When a substitutional In impurity at the Sn site in Sn2SiGeC4 [P-4m2, #115] (1-in-8 replacement) is calculated with revPBE (remark: doubtful), the net μ_spin per cell is 0.147 μ_B and the maximum site-projected spin moment is 0.026 μ_B. When a substitutional Nb impurity at the W site in W2MoSi6 [Fmmm, #69] (1-in-6 replacement) is calculated with DFT (r2SCAN), the ΔE_sub is -0.31 eV. When the (11-20) surface of MoRu [P-6m2] (6.9 Å film) is calculated with DFT (r2SCAN) (remark: doubtful: it includes the strain energy of another functional's geometry), the surface formation energy is 2.80 J m⁻². We ran PBE+D3(BJ) on BiSb3Te6 [Pm, #6] and found that its volume per atom is 32.0 A^3/atom.